A Sb_{Te} center in monoclinic VHfS2Te2 (P2/m, #10) (1 in 8) was studied in HSE06+D3(BJ), where its density of electronic states g(E) within roughly 0.4 eV on either side of the Fermi level equals 0.281 states/eV per atom, its spin polarization P close to the Fermi level equals 28.52 %, its total spin magnetic moment of the cell equals 6.188 μB and its largest single-site spin moment (m_max) equals 1.742 μB.
Sc5GeSe5 (C2/m) was studied in HSE06, where its density of electronic states g(E) within roughly 0.4 eV on either side of the Fermi level equals 0.199 states/eV per atom.